DFT results

- Ni7PtGe8 (P-1), (1-10) surface, no spin: r2SCAN meta-GGA (remark: perhaps lowered by a distortion) specific surface energy 1.28 J m-2
- cubic Ta-Re compound Ta5Re3 (Im-3m, cubic), (211) face: r2SCAN meta-GGA specific surface energy 3.50 J m-2